DFT results

| crystal | symmetry | system | theory | remark | result |
|---|---|---|---|---|---|
| a-InGaZnO4 | - | Zn atom (bonded to 4 O; 3.88 Å from the defect) at interstitial H (charge -1; as a hydroxyl; nearest metals Zn at 2.4 Å, Zn at 2.5 Å, Ga at 2.5 Å, Ga at 2.5 Å and In at 2.8 Å) | DFT-r2SCAN | such values missed their lab check; a learned potential made the glass; metals trap two of the electrons, and in HSE06 such forms are almost never as stable as charge +1 | C_Q (e²qQ/h) of ⁶⁷Zn 15.2 MHz; EFG asymmetry parameter η 0.69 |
| Cl-terminated Si(110) | - | reaction SiH2(g) + Cl* → SiH2Cl* (insertion in a surface bond) at a surface Si atom, 1.25 nm² cell | HSE06-D3(BJ)//r²SCAN+rVV10 with a CCSD(T) cluster correction | not checked against measurements; a structure isn't fully relaxed; includes the strain of a crowded layer | reactant adsorption energy (negative if bound) -0.35 eV; ΔE_rxn from the separated reactants to the product -2.47 eV |
| niobium mononitride | P-6m2 | W diffusion by exchange with a vacancy, on Nb's site, paired with a vacancy of Nb | optB86b-vdW on r²SCAN geometries | not checked against measurements | E_b(solute–vacancy), with E_b > 0 for attraction 0.12 eV |
| pristine Ru(0001) | - | reaction Ru(EtCp)(NC4H4) → Ru(EtCp)* + NC4H4* (Ru(EtCp)(NC4H4) = (ethylcyclopentadienyl)(pyrrolyl)ruthenium) at a full inhibitor layer of butanethiol (bound by BuSH → C4H9S* + ½ H2; 5.7 per nm²), 1.57 nm² cell | rev-vdW-DF2//r²SCAN+rVV10 | not checked against measurements; from a constrained structure, not a true saddle; the inhibitors move aside, over an unknown barrier | saddle-point energy relative to the isolated reactants 5.58 eV; energy barrier with respect to the adsorbed state 6.03 eV; shift of the transition-state energy by the inhibitor, inhibited less uninhibited surface, each at its best site 8.75 eV |
| SiMe3(NHSiMe3) adsorbed on α-cristobalite SiO2(101) with 2.4 OSiMe3 and 2.4 OH per nm² | - | coverage 0.61 per nm², intact | ωB97M-V//r²SCAN+rVV10 | not checked against measurements; one of several forms of this termination | E_slab+ads − E_slab − E_ads,free -0.59 eV |
| N-covered Ir(211) surface (atomic N adlayer) | - | 1.09 nm² cell | r²SCAN+rVV10//rev-vdW-DF2 | - | adlayer formation energy per adsorbate at 0.9/nm², with gas-phase N2 as the reference state -0.77 eV; adlayer formation energy per adsorbate at 3.7/nm², with gas-phase N2 as the reference state -0.50 eV; adlayer formation energy per adsorbate at 5.5/nm², with gas-phase N2 as the reference state -0.31 eV; adlayer formation energy per adsorbate at 7.3/nm², with gas-phase N2 as the reference state -0.13 eV; adlayer formation energy per adsorbate at 9.1/nm², with gas-phase N2 as the reference state 0.01 eV |
| amorphous InGaZnO_x (In/Ga/Zn molar ratio 2/1/2) | - | In atom (neighbours O at 2.03, 2.04, 2.07 and 2.08 Å; nearest metal Ga at 3.01 Å; 2.4 Å from the defect) at an O vacancy (charge +2; the missing O was bonded to 2 In and 1 Zn; nearest metals In at 2.3 Å, In at 2.4 Å, Zn at 2.8 Å, In at 2.8 Å and In at 3.1 Å) | DFT-r2SCAN | not checked against measurements; a learned potential made the glass; without the cell's charged background, about 0.2 eV higher per unit of positive charge; with the core hole its sign may differ | ΔE_B(In 1s, initial state) with respect to the pristine-film In average 0.33 eV; initial-state In 1s core-level binding energy shift relative to the same atom in the defect-free structure 0.59 eV |
| monoclinic HfO2 | P21/c | C on O's site next to interstitial H, on the O site with 3 Hf neighbours at a mean 2.08 Å, net spin 0 μB at charge +1 and 1 μB at charge 0 | DFT-HSE06 | it has rearranged away from the named sites; a lower electronic state was found; one charge is never the lowest (negative U); one vibration describes it poorly; from an extrapolated curve; such values missed their lab check | Huang–Rhys factor in charge state 0, starting from the geometry of charge state +1 66 |
| β-Si3N4(0001) with 6.0 OH and 6.0 NH per nm² | - | dicarbonyl(cyclopentadienyl)(ethyl)ruthenium adsorbed, 1.50 nm² cell | transition-state theory on r²SCAN+rVV10 | not checked against measurements; the slab has a lower form | Arrhenius activation energy E_a,des for desorption of the intact molecule, T = 250 °C 0.63 eV; log10 of the frequency factor for molecular desorption in s⁻¹ at 250 °C 17.6; base-10 logarithm of the rate constant for desorption of the intact molecule in s⁻¹ at 150 °C 10.0; base-10 logarithm of the rate constant for desorption of the intact molecule in s⁻¹ at 250 °C 11.5; base-10 logarithm of the rate constant for desorption of the intact molecule in s⁻¹ at 350 °C 12.4; base-10 logarithm of the rate constant for desorption of the intact molecule in s⁻¹ at 450 °C 13.1 |
| bare Mo(110) | - | surface Mo atom (bonded to 10 Mo, and to P of the adsorbate; 0.1 Å above the adsorbate-free surface's top heavy atom) beside reacted PH3 (split into P (on Mo) and 3 × H (on Mo)), coverage 0.89 per nm² | PBEsol ΔSCF on r²SCAN+rVV10 geometries | its lab check passed, but had no case like this; other products may be lower | binding energy of the Mo 3d5/2 photoemission line (zero at the Fermi level, calibrated using one measured line) 227.77 eV; XPS chemical shift of Mo 3d5/2 from the substrate component -0.12 eV |
| H3O⁺-mediated Ga–Sb bond hydrolysis in Ga(OH)2(H2O)–SbH2 (GaSb cluster model) in aqueous solution | - | 3 further explicit waters, etchant at 1 mol/L, hydrolysis | ωB97M-V/C-PCM//B3LYP-D4 | this method missed its lab check; includes the metal's uptake of water; the metal may hold too few waters | reactant-complex free energy at 25 °C, referenced to the free reactants -21.4 kJ/mol; Gibbs energy of the first transition state relative to the separated reactants (3 H transfers, 25 °C) 94.3 kJ/mol; free energy of the intermediate with respect to the isolated reactants at 25 °C (bond unbroken, no new group on the metal center except water) 54.2 kJ/mol; Gibbs energy of the second transition state relative to the separated reactants (Ga-O forms and Ga-Sb breaks, 25 °C) 59.0 kJ/mol; ΔG of the product complex vs. separated reactants (25 °C) 23.7 kJ/mol |
| palladium silicide | P-62m | random distribution of Si on the Pd sublattice, 5.8 per 100 lattice sites, or 9% of the Pd sites, atoms at rest, averaged over directions | PBEsol + Kubo-Greenwood | not checked against measurements; part may come from the host's own distortion; many defects may have changed form on relaxing; a cell changed shape, which a film might not allow | residual (zero-temperature) resistivity 134 μΩ-cm; residual resistivity per unit defect concentration 23 μΩ cm per % of sites |